DFT results

1. elementary step Ru(CH2CHCHCH2)* + O* → Ru(CH2CHCHCH)* + OH* on Ru(10-11): rev-vdW-DF2 length of the breaking C-H bond in the transition state 1.48 Å, H-O bond length in the transition state (forming bond) 1.32 Å, imaginary frequency of the transition state (magnitude, rigid slab) 1610 cm⁻¹, total net Bader charge of the adsorbed species in the TS geometry -0.94 e, change in forward activation energy on including zero-point energy -0.16 eV
2. elementary step CH2CCCHCHC* + O* → CHCCCHCHC* + OH* on Rh(211): rev-vdW-DF2 length of the breaking C-H bond in the transition state 1.37 Å, H-O bond length in the transition state (forming bond) 1.27 Å, imaginary frequency of the transition state (magnitude, rigid slab) 1541 cm⁻¹, total net Bader charge of the adsorbed species in the TS geometry -1.32 e, change in forward activation energy on including zero-point energy -0.20 eV